DFT results

AuBrF₆ [P2₁, #4] by r2SCAN+rVV10 and r2SCAN -> stiffness coefficient c44 9.3 GPa, stiffness coefficient c55 7.7 GPa, stiffness coefficient c66 4.6 GPa, stiffness coefficient c15 4.2 GPa, stiffness coefficient c25 2.8 GPa, stiffness coefficient c35 -2.8 GPa
SrZrTeO₆ [P312, #149] by r2SCAN -> stiffness coefficient c11 219 GPa, stiffness coefficient c12 113 GPa, stiffness coefficient c13 52.1 GPa, stiffness coefficient c33 94.8 GPa, stiffness coefficient c44 38.8 GPa, stiffness coefficient c15 -13.3 GPa
SnP₂Se₆ [R3, #146] by r2SCAN+rVV10 and r2SCAN -> stiffness coefficient c11 71.0 GPa, stiffness coefficient c12 17.0 GPa, stiffness coefficient c13 3.2 GPa, stiffness coefficient c33 29.4 GPa, stiffness coefficient c44 7.6 GPa, stiffness coefficient c14 -0.3 GPa
langasite-type La₃Ga₅HfO₁₄ by r2SCAN -> stiffness coefficient c11 185 GPa, stiffness coefficient c12 102 GPa, stiffness coefficient c13 101 GPa, stiffness coefficient c33 257 GPa, stiffness coefficient c44 50.7 GPa, stiffness coefficient c14 -7.5 GPa
BaAg2SiTe2Se2 [C2] by r2SCAN+rVV10 and r2SCAN -> stiffness coefficient c44 19.3 GPa, stiffness coefficient c55 12.3 GPa, stiffness coefficient c66 7.8 GPa, stiffness coefficient c15 -11.8 GPa, stiffness coefficient c25 -3.8 GPa, stiffness coefficient c35 -7.1 GPa
WMoS₄ [P6̄m2, #187] by r2SCAN+rVV10 and r2SCAN -> stiffness coefficient c11 245 GPa, stiffness coefficient c12 60.2 GPa, stiffness coefficient c13 10.4 GPa, stiffness coefficient c33 48.6 GPa, stiffness coefficient c44 15.5 GPa
Tl2MoO4 [C2] by r2SCAN -> stiffness coefficient c11 36.9 GPa, stiffness coefficient c12 18.7 GPa, stiffness coefficient c13 14.2 GPa, stiffness coefficient c22 37.4 GPa, stiffness coefficient c23 12.2 GPa, stiffness coefficient c33 40.6 GPa
Mg₃TeSe₂ [Cc, #9] by r2SCAN+rVV10 and r2SCAN -> stiffness coefficient c11 72.6 GPa, stiffness coefficient c12 35.7 GPa, stiffness coefficient c13 30.7 GPa, stiffness coefficient c22 72.4 GPa, stiffness coefficient c23 31.0 GPa, stiffness coefficient c33 77.1 GPa
La₃MoO₇ [P2₁2₁2₁, #19] by r2SCAN+U and HSE06 -> stiffness coefficient c44 82.0 GPa, stiffness coefficient c55 63.8 GPa, stiffness coefficient c66 49.7 GPa
Li₂CaGeO₄ (lithium calcium germanate) [I4̄2m, #121] by r2SCAN -> stiffness coefficient c11 224 GPa, stiffness coefficient c12 51.7 GPa, stiffness coefficient c13 66.9 GPa, stiffness coefficient c33 92.2 GPa, stiffness coefficient c44 59.1 GPa, stiffness coefficient c66 41.7 GPa
Cu3TaTeSe2S [Cm] by r2SCAN -> stiffness coefficient c11 67.9 GPa, stiffness coefficient c12 28.2 GPa, stiffness coefficient c13 18.5 GPa, stiffness coefficient c22 69.7 GPa, stiffness coefficient c23 19.9 GPa, stiffness coefficient c33 82.0 GPa
Cd₂Sn₂AsP₃ [C2, #5] by r2SCAN+rVV10 and r2SCAN -> stiffness coefficient c44 39.3 GPa, stiffness coefficient c55 26.1 GPa, stiffness coefficient c66 40.7 GPa, stiffness coefficient c15 -11.4 GPa, stiffness coefficient c25 0.4 GPa, stiffness coefficient c35 9.8 GPa
LuGaO3 [P63cm] by r2SCAN -> stiffness coefficient c11 259 GPa, stiffness coefficient c12 122 GPa, stiffness coefficient c13 147 GPa, stiffness coefficient c33 341 GPa, stiffness coefficient c44 115 GPa
Co₃TeO₆ (tricobalt tellurate) [R3, #146] by r2SCAN+U and HSE06 -> stiffness coefficient c11 290 GPa, stiffness coefficient c12 152 GPa, stiffness coefficient c13 107 GPa, stiffness coefficient c33 239 GPa, stiffness coefficient c44 53.4 GPa, stiffness coefficient c14 11.9 GPa
SrZnB₂O₅ [C2, #5] by r2SCAN -> stiffness coefficient c11 167 GPa, stiffness coefficient c12 36.0 GPa, stiffness coefficient c13 56.6 GPa, stiffness coefficient c22 160 GPa, stiffness coefficient c23 38.2 GPa, stiffness coefficient c33 74.1 GPa
InGa₇As₈ [F4̄3m, #216] by r2SCAN -> stiffness coefficient c11 111 GPa, stiffness coefficient c12 49.4 GPa, stiffness coefficient c44 55.9 GPa
CaBi₂FeO₆ [R3, #146] by r2SCAN+U and HSE06 -> stiffness coefficient c11 194 GPa, stiffness coefficient c12 122 GPa, stiffness coefficient c13 72.7 GPa, stiffness coefficient c33 132 GPa, stiffness coefficient c44 44.8 GPa, stiffness coefficient c14 -3.9 GPa
CuCdAlTe₃ [Cm, #8] by r2SCAN+rVV10 and r2SCAN -> stiffness coefficient c44 25.3 GPa, stiffness coefficient c55 23.0 GPa, stiffness coefficient c66 15.2 GPa, stiffness coefficient c15 -2.3 GPa, stiffness coefficient c25 -6.4 GPa, stiffness coefficient c35 9.1 GPa
BaCoF₄ [Cc, #9] by PBEsol+U -> stiffness coefficient c44 14.4 GPa, stiffness coefficient c55 38.1 GPa, stiffness coefficient c66 26.2 GPa, stiffness coefficient c15 0.5 GPa, stiffness coefficient c25 -0.6 GPa, stiffness coefficient c35 0.2 GPa
AuIn5Te8 [C2] by r2SCAN+rVV10 and r2SCAN -> stiffness coefficient c11 54.7 GPa, stiffness coefficient c12 24.1 GPa, stiffness coefficient c13 11.2 GPa, stiffness coefficient c22 41.6 GPa, stiffness coefficient c23 23.8 GPa, stiffness coefficient c33 54.6 GPa
Ba₂SiSe₅ [Cm, #8] by r2SCAN+rVV10 and r2SCAN -> stiffness coefficient c46 -2.0 GPa
AgAuAl₂Te₄ [I4̄, #82] by r2SCAN+rVV10 and r2SCAN -> stiffness coefficient c16 -0.4 GPa
NiTa₂O₆ (nickel tantalate) [P321, #150] by r2SCAN+U and HSE06 -> stiffness coefficient c11 346 GPa, stiffness coefficient c12 150 GPa, stiffness coefficient c13 173 GPa, stiffness coefficient c33 354 GPa, stiffness coefficient c44 136 GPa, stiffness coefficient c14 -0.1 GPa
Zn₂Si₂AsP₃ [C2, #5] by r2SCAN -> stiffness coefficient c44 71.1 GPa, stiffness coefficient c55 50.3 GPa, stiffness coefficient c66 73.6 GPa, stiffness coefficient c15 -17.7 GPa, stiffness coefficient c25 2.3 GPa, stiffness coefficient c35 16.3 GPa